Simulation summary

1. AgZnGa(112̄0) surface (P3m1, No. 156), 8.8 Å film: HSE06 WF 4.23 eV
2. PdAuBi₄(010) surface (P2₁/c, No. 14), 13.6 Å film: r2SCAN+SOC WF 4.09 eV
3. Mg₃Zr₄(0001) surface (P6₃/m, No. 176), 12.4 Å film: HSE06 WF 4.04 eV
4. RhPt₂Zn₃(110) surface (P4/mmm, No. 123), 10.7 Å film: HSE06 WF 4.90 eV
5. LaYAgZn (P4mm), (110) surface, 10.2 Å film: HSE06 WF 3.19 eV
6. Ag3Zn3Al2 (C2/m), (010) surface, 6.9 Å film: HSE06 WF 4.54 eV
7. Ta₂Rh₃(010) surface (Fdd2, No. 43), 6.6 Å film: PBEsol WF 4.61 eV
8. Ti₂Ru(100) surface (I4/mmm, No. 139), 4.6 Å film: r²SCAN WF 3.71 eV
9. MoCoNi2Si5 (I-4m2), (100) surface, 5.6 Å film: LDA WF 4.86 eV
10. TiPdAu2 (Pmmn), (001) surface, 9.9 Å film: LDA WF 4.81 eV
11. Nb₂Au(100) surface (P4/nmm, No. 129), 8.4 Å film: r2SCAN+rVV10 WF 3.80 eV
12. ScZr₂Zn₆, thin (101̄0)-oriented layer, about 13 Å thick ({11-20} on the underlying hexagonal axes), with Mg for the outermost Zn: BEEF-vdW WF 4.05 eV
13. SrCo₂Sb₂(101) surface (I4/mmm, No. 139), 4.0 Å film: r²SCAN WF 4.48 eV
14. Ti₄Fe(100) surface (I4/m, No. 87), 14.1 Å film: HISS WF 3.82 eV
15. Ge2Bi2Se5, Br substituting for Se (next to 3 Bi) in a sheet, 20% Br: TASK (remark: doubtful) WF 3.96 eV
16. calcium triphosphide, thin (110)-oriented layer, about 11 Å thick, with As for the outermost P: rMS-RPBEl WF 3.89 eV
17. CoPtNi3Al3 (P4mm), (110) surface, 6.0 Å film: PBEsol WF 4.97 eV
18. CoCuSn₄, thin (112̄0)-oriented layer, about 9 Å thick ({110} on the underlying cubic axes): PBEsol WF 4.33 eV
19. W2SeTe3 (Pm), sheet, 1 layer: r2SCAN+rVV10 (remark: doubtful) WF 4.49 eV
20. PdNiSn₄(101) surface (P4/mmm, No. 123), 11.0 Å film: HISS WF 4.45 eV
21. TiTa₂NbC₄(100) surface (I4̄m2, No. 119), 6.6 Å film: HSE12s WF 3.35 eV
22. PtAuCuIn(100) surface (I4̄m2, No. 119), 8.0 Å film: HSE06 WF 4.31 eV
23. LaZr₈(001) surface (I4/mmm, No. 139), 9.0 Å film: HSE06 WF 3.52 eV
24. HfPtPd₂, thin (100)-oriented layer, about 10 Å thick ({110} on the underlying tetragonal axes), with Ni for the outermost Pd: HISS WF 3.87 eV
25. Hf₂Au₈Zn(001) surface (Immm, No. 71), 6.3 Å film: mBEEF (remark: doubtful) WF 4.62 eV
26. BaAu2GaSi (P4/nmm), (100) surface, 4.5 Å film: r2SCAN+SOC (remark: doubtful) WF 2.86 eV
27. ZrRhAs(010) surface (Pnma, No. 62), 5.9 Å film: PBEsol WF 4.24 eV
28. Sc₂PdAg(110) surface (P4/mmm, No. 123), 9.4 Å film: vdW-DF3-opt2 WF 3.73 eV
29. Cu4MnSe4 (I-42m), (001) surface, 22.2 Å film: optPBE-vdW WF 4.68 eV
30. Mg₃La₂Pd₂, thin (100)-oriented layer, about 14 Å thick (on the ordered crystal's own axes): PBEsol WF 3.02 eV
31. YNi2Cu4, (101) film, about 8 Å thick (on the ordered crystal's own axes): r²SCAN WF 4.61 eV
32. SnTe₅(100) surface (P2/m, No. 10), 16.4 Å film: optB86b-vdW WF 5.22 eV